First-principles data

Task: estimate the r2SCAN result for MnMgGe (#129).
Answer: net moment 0.00 μB/atom

Q: What does r2SCAN give for Ga6FeGe2 (#189)?
A: The net moment is 0.00 μB/atom.

Task: estimate the r2SCAN result for Ti5ON4 (#71).
Answer: net moment 0.00 μB/atom

Task: estimate the r2SCAN result for TaNb5C6 (C2/m).
Answer: net moment 0.00 μB/atom

Q: What does r2SCAN give for theta-alumina?
A: The net moment is 0.00 μB/atom.

Q: What does r2SCAN+rVV10 give for Ruddlesden-Popper ZrSr2O4 (#139)?
A: The net moment is 0.00 μB/atom.

Q: What does r2SCAN+rVV10 give for MgSiAsP (I212121)?
A: The net moment is 0.00 μB/atom.

Q: What does r2SCAN give for Al4FeTh (#51)?
A: The net moment is 0.00 μB/atom.